Computed values

When interstitial F diffusion in Ta$_4$N$_5$ in I4/m (F kicks out N and occupies its site en route, parallel to [001], the direction of fastest transport) is calculated with PBEsol + harmonic transition-state theory on rescaled r²SCAN geometries and vibrations (remark: not checked against measurements; the barrier for three-dimensional diffusion is at rougher settings; one hop wasn't confirmed by a DFT saddle, so a barrier may be higher; most of the impurity would be trapped at vacancies, so a measured diffusivity would be lower), the log10 of the diffusivity in m²/s (100 °C) is -48.8, the log10 of the diffusivity in m²/s (400 °C) is -29.8, the log10 of the diffusivity in m²/s (800 °C) is -21.0, the activation energy of diffusion (Arrhenius slope at 400 °C) is 3.16 eV and the log10 of the diffusion prefactor D0 in m²/s (400 °C) is -6.1.
When the etch step CH3Cl(g) → CH3 (on 1 O) + Cl (on 3 Y) (CH3Cl breaking its C-Cl bond) on adsorbate-free bixbyite Y$_2$O$_3$(111) (lateral cell size: 1.94 nm²) is calculated with RPBE//r²SCAN+rVV10 (remark: not checked against measurements), the adsorption energy before reaction (negative if bound) is -0.25 eV and the reaction energy (from the separated reactants to the product) is -2.19 eV.
When a C atom (bonded to H, C and N; one of 2 alike) of intact adsorbed imidazole on amorphous SiO$_2$ bearing 4.1 fluorine atoms per square nanometer (coverage 0.69 × 10¹⁴ cm⁻²) is calculated with PBEsol ΔSCF on r²SCAN+rVV10 geometries (remark: not checked against measurements; one small patch, and a learned potential made the glass; the surface is metastable, as it has a lower form), the core-level C 1s binding-energy shift (relative to C bonded to H, C and N in gaseous imidazole, a mean over 2 such atoms) is 1.01 eV.
When the aqueous-phase reaction of H$_3$PO$_4$ with Ti(OH)$_3$(OSiF$_3$) to form SiF$_3$(OP(O)(OH)$_2$) and Ti(OH)$_4$ (1 M in pure H2O, no dissociation, no explicit solvent waters) is calculated with ωB97M-V/SMD//B3LYP-D4 (remark: checked against only a few measurements), the Gibbs energy of reaction at 25 °C is 41.4 kJ/mol and the electronic energy of reaction is 45.3 kJ/mol.
When an In atom (with a share of the trapped electrons; neighbours O at 2.13, 2.17, 2.18 and 2.25 Å; nearest metal In at 3.07 Å; 1.74 Å from the defect) at an O vacancy (charge 0; the missing O was bonded to 4 In; nearest metals In at 1.7 Å, In at 2.2 Å, In at 2.4 Å, In at 2.8 Å and In at 3.3 Å) in amorphous InGaO_x (In/Ga = 3/1) is calculated with r²SCAN ΔSCF (remark: not checked against measurements; a learned potential made the glass; it may ionize in a larger cell), the core-level In 3d binding-energy shift (relative to its element's mean in the defect-free film) is -0.49 eV.
When AlH(CH$_3$)$_2$* dissociating into Al(CH$_3$)$_2$* and H* on Al/Ni-terminated NiAl (110) precovered with 2.4 1-dimethylamino-2-propoxide per square nanometre (1.64 nm² cell, dmap: 1-dimethylamino-2-propoxide) is calculated with RPBE//rev-vdW-DF2 (remark: this method puts whole depositions too far uphill; the layer rearranges into a higher form than its reference, and a lower one may exist; an adsorbed state may be short-lived; the layer rearranges into a lower form than its reference; the layer has a lower arrangement that the search missed), the reaction energy (each species adsorbed separately) is -0.74 eV.
When an N vacancy with added H near the interface of Si$_3$N$_4$ on the polar faces of GaN (N-face (000-1) GaN/a-Si$_3$N$_4$ interface 2, 1.4 Å into the Si$_3$N$_4$) is calculated with HSE06 hybrid DFT (remark: one site in one model; shallow levels aren't counted; the passivant doesn't stay bonded at the defect; its depth differs with its charge), the stable charge with the Fermi level at the VBM of GaN is 2 e and the stable charge with the Fermi level at the CBM of GaN is 0.00 e.
We ran LAK on r²SCAN geometries on a Ga atom (bonded to 4 O; 3.65 Å from the defect) at an O vacancy (charge +2; the missing O was bonded to 2 Ga; nearest metals Ga at 2.7 Å, Ga at 2.7 Å, Ga at 2.9 Å, Ga at 2.9 Å and Ga at 3.4 Å) in amorphous In-Ga oxide (In:Ga = 1:5) (remark: such values missed their lab check; a learned potential made the glass; includes a lasting rearrangement of the glass) and found that its quadrupole coupling C_Q of ⁷¹Ga is -11.8 MHz.
We ran r²SCAN ΔSCF on r²SCAN+rVV10 geometries on an O atom (in CHO2; bonded to C, and to La of the surface; accepting an H bond from O) of reacted HCOOH (split into CHO2 (on La) and H (on O)) on clean (0001) surface of hexagonal La$_2$O$_3$ (coverage 0.83 × 10¹⁴ cm⁻²) (remark: its lab check passed, but had no case like this; other products may be lower; a little less sure, as it converged slowly) and found that its core-level O 1s binding energy (from the vacuum level of the adsorbate-free surface, calibrated to one measured line) is 536.40 eV.
We ran LC-ωPBE-D3(BJ)/SMD//B3LYP-D4 on the aqueous cleavage of the Si-O bond of Si(OH)2F-OH by HF2⁻ with NH4⁺ (3 extra explicit H2O, [preassociated etchant] = 1 M, associative mechanism) (remark: this method missed its lab check; the change with temperature is unreliable) and found that its log10 of the Eyring rate per bond in s⁻¹ (80 °C, 1 mol/L of preassociated etchant) is 6.1.
We ran ωB97M-V/SMD//B3LYP-D4 on aqueous Si-N bond scission in Si(NH$_2$)F$_2$-NHSiH$_3$ (a cluster representing silicon nitride) by H$_3$PO$_4$ in the presence of H$_3$O⁺ (3 extra explicit H2O, [preassociated etchant] = 1 M, associative mechanism) (remark: this method missed its lab check; in ωB97M-V/SMD it lies below a neighboring minimum, so is no barrier from that side) and found that its Gibbs energy of the fourth transition state relative to the separated reactants (H transfer, 25 °C) is -76.0 kJ/mol.
We ran r2SCAN meta-GGA on an In atom (bonded to 5 O at 2.10 to 2.31 Å) in amorphous indium gallium zinc oxide with an atomic ratio of In:Ga:Zn = 3:2:1 (defect-free, melt-quenched sample 5) (remark: such values missed their lab check, which had only other elements; a learned potential made the glass) and found that its quadrupole coupling C_Q of ¹¹⁵In is -169 MHz and its field-gradient asymmetry η is 0.58.
We ran DD-r²SCAN on N on O's site next to a vacancy of O in rhombohedral LaAlO3 in R-3c (in its lowest form at each charge) (remark: not checked against measurements) and found that its transition level above valence band (0/-1) is 4.67 eV.
When a Na dopant on a C site (NaC) in 3C-SiC (1E20 defects/cm3, defect charge +2 e, 1 unpaired e⁻, Na relaxed away from the ideal site, free-carrier scattering not included) is calculated with r²SCAN + T-matrix and Boltzmann transport (remark: this method missed its lab check on dopants that give free carriers; leaves out scattering by the defect's spin or reorientation; rough, as an atom is too loosely held to be harmonic), the mean phonon-defect scattering rate from the mass change alone (2 THz) is 0.010 ns⁻¹, the mean phonon-defect scattering rate from the mass change alone (3 THz) is 0.055 ns⁻¹, the mean phonon-defect scattering rate from the mass change alone (4 THz) is 0.19 ns⁻¹, the mean phonon-defect scattering rate from the mass change alone (6 THz) is 1.3 ns⁻¹, the mean phonon-defect scattering rate from the mass change alone (8 THz) is 6.8 ns⁻¹ and the mean phonon-defect scattering rate from the mass change alone (12 THz) is 6.2 ns⁻¹.
When hexafluoroacetylacetone (enol) adsorbed on aminated monoclinic HfO2(001), with 3.8 bridging NH2 and 3.8 bridging OH per nm² (intact molecule, surface coverage 0.95 nm^-2) is calculated with RPBE-D3//r²SCAN+rVV10 (remark: not checked against measurements; the surface is metastable, as it has a lower form; at best metastable, as a reacted form is lower in r2SCAN+rVV10; a bond of the surface opens), the adsorption energy (negative if bound) is -0.74 eV.
We ran ωB97M-V/SMD//B3LYP-D4 on the aqueous cleavage of the Si-H bond of SiH(NH2)2-H (a cluster model of hydrogen-rich nitride or polysilazane) by water (associative mechanism, in pure water, 3 extra water molecules treated explicitly) (remark: this method missed its lab check) and found that its electronic energy of the reactant complex relative to the separated reactants is -28.8 kJ/mol, its electronic energy of the first transition state relative to the separated reactants (Si-O forms and H transfer) is 28.7 kJ/mol, its electronic energy of the first intermediate relative to the separated reactants (adduct) is 7.5 kJ/mol, its electronic energy of the second transition state relative to the separated reactants (2 H transfers) is 8.3 kJ/mol, its electronic energy of the second intermediate relative to the separated reactants (adduct) is -66.2 kJ/mol and its electronic energy of the third transition state relative to the separated reactants (2 H transfers) is -25.0 kJ/mol.
We ran optB88-vdW on rev-vdW-DF2 geometries on an ordered monolayer of the phosphonic acid C6H7O3P (R-PO(OH)2 → RPO3H* + H*, R = phenyl, H* on a surface anion) on uncoated wurtzite-phase ZnO (10-10) (molecules packed at 2.39 per nm², 2 to a cell) (remark: this kind of calculation missed its lab check; such changes were mostly too negative; protons moved, so the layer isn't quite the equation's product) and found that its change in work function on coating (the step in the vacuum level, with no band bending) is -0.17 eV.
We ran RPBE on r²SCAN geometries on Bi migration by the vacancy mechanism in MoP in P-6m2 (on P's site, paired with a vacancy of P) (remark: not checked against measurements; activation energies built on it missed their lab check) and found that its migration barrier (within the (001) plane) is 2.43 eV, its upper bound on the migration barrier (in all three dimensions) is 3.41 eV and its top of the highest hop in which the guest moves (above the lowest guest-vacancy pair) is 2.43 eV.
We ran r2SCAN meta-GGA on a Si vacancy near the HfO$_2$/Si(001) interface (1.6 Å into the Si from interface 2, the lower (001) face of Si against HfO2, at a site bonded to 4 Si) (remark: one site in one model; shallow levels aren't counted; the defect moves or rebonds away from this site; includes a wider rearrangement of the stack; a charge may be bound only by the small cell) and found that its stable charge with the Fermi level at the VBM of Si is 2 e and its stable charge with the Fermi level at the CBM of Si is -1 e.
We ran r2SCAN meta-GGA on a Zn atom (bonded to 5 O; 3.16 Å from the defect) at interstitial H (charge +1; as a hydroxyl; nearest metals Ga at 2.4 Å, Zn at 2.5 Å, In at 2.6 Å, In at 3.1 Å and Zn at 3.1 Å) in amorphous InGaZnO4 (cooled at 3 K/ps) (remark: such values missed their lab check; a learned potential made the glass) and found that its quadrupole coupling C_Q of ⁶⁷Zn is -32.7 MHz and its field-gradient asymmetry η is 0.78.
We ran GGA-PBEsol on vacancy-compensated Ga-doped Pca2₁ Hf$_{0.75}$Zr$_{0.25}$O$_2$, Ga on 6.25% of cation sites and vacancies on 1.56% of O sites (no applied stress, one quasirandom Hf$_{23}$Zr$_7$Ga$_2$O$_{63}$ supercell, single-domain homogeneous reversal by way of the T phase (P4_2/nmc)) (remark: the same calculation in r2SCAN+rVV10 missed its lab check; the tetragonal structure is distorted; real films switch at far lower fields) and found that its intrinsic coercive field from the path's steepest slope (forward) is 9.8 MV/cm and its intrinsic coercive field from the path's steepest slope (backward) is 7.2 MV/cm.
When the Al-vacancy pair (AlZr–VO) in m-ZrO$_2$ (charge +2, spin 1/2, on the O site with 3 Zr at a mean 2.09 Å, about C1 symmetry, nucleus: Zr with 7 O at 2.04 to 2.28 Å, 4.73 Å from the atom with the most spin) is calculated with r²SCAN on HSE06 geometries (remark: the isotropic part lacks core polarization; in a test radical the isotropic part was over 25% off the all-electron value), the axial ⁹¹Zr hyperfine coupling b (A∥ = a + 2b) is -1.41 MHz.
We ran r²SCAN ΔSCF on r²SCAN+rVV10 geometries on a Br atom (bonded to Ti of the surface; one of 2 alike) of reacted SiBr4 (split into Br2Si (on Si and Ti) and 2 × Br (on Ti)) on clean C54-TiSi$_2$(001) slab (coverage 0.64 × 10¹⁴ cm⁻²) (remark: not checked against measurements; the thin slab distorts; the surface is metastable, as it has a lower form; other products may be lower) and found that its core-level Br 3d5/2 binding-energy shift (relative to Br bonded to Si in gaseous SiBr4, after adding the adsorbate-free surface's work function) is -4.45 eV, its initial-state part of the Br 3d5/2 shift (relative to Br bonded to Si in gaseous SiBr4, after adding the adsorbate-free surface's work function) is -1.87 eV and its final-state (screening) part of the Br 3d5/2 shift (relative to Br bonded to Si in gaseous SiBr4, after adding the adsorbate-free surface's work function) is -2.58 eV.
When cobalt interstitial in amorphous Zr$_2$Al$_2$O$_7$ (q = +2, E$_F$ = E$_g$/2 above the VBM, average of the lowest-energy sites of all cells) is calculated with HSE06 on r²SCAN geometries (remark: not checked against measurements; a learned potential made the glass), the solution energy (against a free Co atom) is -3.81 eV.